First-principles data

BNb4Se5 [C2/m, No. 12] by r²SCAN -> mean Bader charge (Nb) 1.49 e, mean Bader charge (B) -1.71 e, mean Bader charge (Se) -0.85 e
O9Sb2Si3 [P6_3/m, No. 176] by r²SCAN+rVV10 -> electron density of states mass 3.8 m_e, effective density of conduction states at 300 K 1.9e+20 per cm³, distance to the next conduction band 0.20 eV, hole mass 1.7 m_e, hole density of states mass 1.8 m_e, effective density of valence states at 300 K 6.3e+19 per cm³
AgCl4LiSn [Imma, No. 74] by r²SCAN+rVV10 -> electron effective mass 0.93 m_e
Ag4InP10 [R3m, No. 160] by r²SCAN -> plasma frequency 2.29 eV, rms Fermi velocity 3.44 ×10⁵ m/s, resistivity times mean free path 33.6 ×10⁻¹⁶ Ω m², lowest plasma frequency 1.55 eV, highest plasma frequency 2.58 eV, resistivity times mean free path along best axis 26.8 ×10⁻¹⁶ Ω m²
CrP [P-6m2, No. 187] by r²SCAN -> resistivity times mean free path along worst axis 12.0 ×10⁻¹⁶ Ω m²
Au2Bi2Pd [C2/m, No. 12] by r²SCAN -> field gradient Vzz (Pd) -3.30 ×10²¹ V/m², field gradient's asymmetry (Pd) 0.08, quadrupole coupling size (Pd) 52.6 MHz, highest NQR line (Pd) 15.8 MHz
Hf2ScZr [Imm2, No. 44] by r²SCAN -> quadrupole coupling size (Hf) 1403 MHz, highest NQR line (Hf) 301 MHz, field gradient Vzz (Zr) -3.98 ×10²¹ V/m², field gradient's asymmetry (Zr) 0.64, quadrupole coupling size (Zr) 16.9 MHz, highest NQR line (Zr) 4.76 MHz
CoRhSb2Zr2 [Pm, No. 6] by HSE06 -> theoretical least direct gap 1.35 eV, theoretical band gap with spin-orbit coupling 1.20 eV, theoretical least direct gap with spin-orbit coupling 1.31 eV
Bi2MgPt2Ti [I-42d, No. 122] by r²SCAN -> mean Bader charge (Mg) 1.62 e, mean Bader charge (Ti) 1.52 e, mean Bader charge (Pt) -1.64 e, mean Bader charge (Bi) 0.07 e
AuF6Mg [R-3, No. 148] by r²SCAN -> magnetic moment 0.1 μB/atom
H6K2NaRh [P-3m1, No. 164] by r²SCAN -> mean Bader basin volume (K) 22.5 Å³, mean Bader basin volume (Na) 11.0 Å³, mean Bader basin volume (Rh) 18.0 Å³, mean Bader basin volume (H) 12.7 Å³
Ac2Rb3Te6U [C2/m, No. 12] by HSE06 -> theoretical band gap 1.6 eV